Simulation summary

According to r2SCAN+rVV10, for the best-conducting or the mean polarisation, rhombohedral La₄BiPdSe₃ (R3m) (remark: above a zero of ε1 at 1.52 eV that is too damped to count) has an energy ħω_pl of the lowest plasma resonance (highest-conductivity or mean polarisation) of 11.63 eV.